Simulation summary

1. methylated amorphous SiO2 (a model of SiOCH), with 2.8 Si-CH3 and 1.4 OH per nm², reaction OH* + EtSH → SEt* + H2O (EtSH = ethanethiol), 1.45 nm² cell: HSE06-D3(BJ)//r²SCAN+rVV10 (remark: r2SCAN+rVV10 missed its lab check on barriers; one patch of a glass that a learned potential made; the slab may have a lower form) E$_{TS}$ − E$_{IS}$, with the adsorbed state as initial state (IS) 1.70 eV, saddle-point energy relative to the isolated reactants 0.99 eV
2. Si(100)-(2×1), with one H on each dimer atom, etch step (*Ge)(*Si)(*SiH)SiF + HF(g) → (*Ge)(*SiH)SiF2 + *SiH (HF breaking the Si-Si back bond; Ge in place of one of the site's Si neighbours), 1.18 nm² cell: RPBE//r²SCAN+rVV10 (remark: r2SCAN+rVV10 missed its lab check on barriers) forward activation barrier starting from the adsorbed reactant 1.59 eV, ΔE$_{TS}$ (relative to the separated reactants) 1.52 eV, activation barrier in the reverse direction 1.90 eV
3. adsorbate-free Mo(110), reaction Hf(NMe2)4 → Hf(NMe2)3* + NMe2* (dissociative adsorption), 1.12 nm² cell: rev-vdW-DF2//r²SCAN+rVV10 (remark: r2SCAN+rVV10 missed its lab check on barriers; a higher saddle may lie on the way; the saddle covers only a later part of the step) surface reaction barrier from the adsorbed reactant, E$_{act}$ 0.50 eV, energy of the transition state above the separated reactants -2.74 eV, ΔE‡_rev 0.63 eV
4. otherwise H-passivated Ge(001) 2×1 strained −3.0% in plane, reaction Cl* + H* → HCl(g) (recombinative desorption) at neighbouring atoms of two dimers in one row (Ge-Cl and Ge-H), 2.41 nm² cell: HSE06-D3(BJ)//r²SCAN+rVV10 with a ωB97M-V cluster correction (remark: r2SCAN+rVV10 missed its lab check on barriers; a lower path may exist; the saddle may be that of another motion) activation energy E$_{a}$ 2.07 eV, reverse activation energy from the adsorbed products 0.01 eV, overall activation energy, largest rise from any state to a later one, with desorption included 2.44 eV
5. amorphous Al$_{2}$O$_{3}$ surface bearing 7.2 OH groups per nm², reaction MoCl5 → MoCl4* + Cl* at a full inhibitor layer of 1-octanethiol (bound by OctSH + OH* → C8H17S* + H2O; 4.5 per nm²), 1.11 nm² cell: HSE06-D3(BJ)//r²SCAN+rVV10 (remark: not checked against measurements; from a constrained structure, not a true saddle; its electronic state is in doubt; one patch of a glass that a learned potential made; the slab has a lower form) E$_{TS}$ − E$_{IS}$, with the adsorbed state as initial state (IS) 2.51 eV
6. (2×1)-reconstructed Si$_{0.5}$Ge$_{0.5}$(100) with each dimer atom capped by one H, reaction Ge-H* + SiH2Cl2 → Ge-SiH2Cl* + HCl, 1.22 nm² cell: rev-vdW-DF2//r²SCAN+rVV10 (remark: r2SCAN+rVV10 missed its lab check on barriers; one random arrangement of the alloy) E$_{TS}$ − E$_{IS}$, with the adsorbed state as initial state (IS) 1.56 eV, saddle-point energy relative to the isolated reactants 1.27 eV
7. GaN(10$\bar{1}$0) with NH$_{2}$ on every surface Ga and H on every surface N, one per atom, reaction N-GaMe2* + H → N-GaMe(CH2)* + H2 (hydrogen abstraction by a radical; following N-H* + GaMe3 → N-GaMe2* + CH4; the grafted Ga is bonded to one N and one NH2 of the surface), 0.99 nm² cell: r²SCAN+rVV10 (remark: not checked against measurements) surface reaction barrier from the adsorbed reactant, E$_{act}$ 0.27 eV, energy of the transition state above the separated reactants 0.08 eV, reverse activation energy from the adsorbed products 0.39 eV, overall activation energy, largest rise from any state to a later one, with desorption included 0.27 eV
8. clean copper (111) surface, reaction C6H6N* + NH3 → aniline + NH2* at a full inhibitor layer of aniline (bound by aniline → C6H6N* + ½ H2; 5.4 per nm²), 1.48 nm² cell: optB88-vdW//r²SCAN+rVV10 (remark: r2SCAN+rVV10 missed its lab check on layers' densities and losses; the reference surface relaxed to a lower form) E$_{TS}$ − E$_{IS}$, with the adsorbed state as initial state (IS) 0.76 eV, saddle-point energy relative to the isolated reactants 0.67 eV, adsorbed-product state energy with respect to the isolated reactants -0.31 eV, overall reaction energy, separated reactants to separated products 0.44 eV, gaseous product desorption energy 0.75 eV